Simulation summary

Compound; Symmetry; System; Theory; Computed VBM–CBM gap [eV]; experimental value
BiSbSe₃; -; two-dimensional (2D) nanosheet, -2% uniaxial strain along a shortest lattice vector; HSE06@PBE; 1.13; -
SnSi₂Ge₃; Cc; -; HSE06@PBE; 0.94; -
CoPtB₂; Amm2; -; r2SCAN; 0.00; -
zinc-blende GaN; F-43m; +2% biaxial strain in the (001) plane; PBEsol; 1.47; unstrained GaN (cubic, F-43m): band gap = 3.3 eV
Zr2InSi; P63/mmc; -; LDA; 0.00; -
InAlO₃; R32; +2.25% uniaxial strain along [0001]; optB88-vdW; 2.22; -
V₆BiN₂; P312; -; LDA; 0.00; -
CdSnS2; P4mm; -; HSE03; 0.00; -
Y₂ScGaN₄; R3̄m; -; revPBE+SOC; 0.60; -
WV₂ReS₈; P6̄m2; on the lattice of WMo2ReS8; optB88-vdW; 0.00; -
HfSSe; -; sheet; HSEsol; 1.20; -
HfSnN₂F₂; P4̄m2; -; GW (G0W0 from PBEsol); 2.72; -